Computed values

PBE gives AgGaO2 in P3m1 (remark: doubtful) a density of states within about 0.2 eV of the Fermi level of 0.195 states/eV per atom. LDA predicts that BaNi2P2 in I4/mmm has a density of states within about 0.2 eV of the Fermi level of 0.736 states/eV per atom. PBE predicts that the (0 0 1) surface of Ta2Nb2Mo2C3 in C2/m (7.0 Å thick layer) has a density of states within about 0.2 eV of the Fermi level of 0.809 states/eV per atom. PBEsol predicts that the (11-20) surface of NaSn2As2 in R-3m (8.1 Å thick layer) has a density of states within about 0.2 eV of the Fermi level of 0.595 states/eV per atom. PW91 predicts that the (1 0 0) surface of Sr2HfRuO6 in I4/m (8.4 Å thick layer) has a density of states within about 0.2 eV of the Fermi level of 0.178 states/eV per atom, a spin polarisation near the Fermi level of -96.40 % and a largest spin moment on one atom of 1.294 μB. r²SCAN gives PtCu5 in C2/m a density of states within about 0.2 eV of the Fermi level of 0.302 states/eV per atom. PBE+D3(BJ) predicts that an atomically thin sheet of TaNI in P3m1 (1-layer) has a density of states within about 0.2 eV of the Fermi level of 0.579 states/eV per atom. PBEsol predicts that an atomically thin sheet of CuSnO2 in P4mm (3-layer-thick film) (remark: doubtful) has a density of states within about 0.2 eV of the Fermi level of 0.363 states/eV per atom. LDA gives Hf3CoPd2Ge3 in Amm2 a density of states within about 0.2 eV of the Fermi level of 0.591 states/eV per atom. PBEsol gives the (0 1 0) surface of Au2Ag in Immm (4.1 Å thick layer) a density of states within about 0.2 eV of the Fermi level of 0.327 states/eV per atom. revPBE predicts that a (100) film of NaFeAs (about 8 Å thick (on the ordered crystal's own axes), with Ga for the outermost As) has a density of states within about 0.2 eV of the Fermi level of 0.692 states/eV per atom, a spin polarisation near the Fermi level of -30.64 % and a largest spin moment on one atom of 2.357 μB. PBE predicts that a slab cut parallel to the (10-11) plane of Te (~15 Å thick, outermost Te replaced by Se) has a density of states within about 0.2 eV of the Fermi level of 0.506 states/eV per atom. WC gives TaNbC2 in P4/mmm a density of states within about 0.2 eV of the Fermi level of 0.332 states/eV per atom and a mean Fermi velocity of 8.718 10⁵ m/s. PBEsol predicts that a slab cut parallel to the (10-10) plane of TaMoN2 (~8 Å thick, outermost N replaced by C) has a density of states within about 0.2 eV of the Fermi level of 0.433 states/eV per atom. LDA gives CSi3 in P3m1 a density of states within about 0.2 eV of the Fermi level of 0.250 states/eV per atom and a mean Fermi velocity of 5.658 10⁵ m/s. PBEsol gives the (100) surface of TaWSi4 in Cmmm (9.1 Å film) a density of states within about 0.2 eV of the Fermi level of 0.521 states/eV per atom.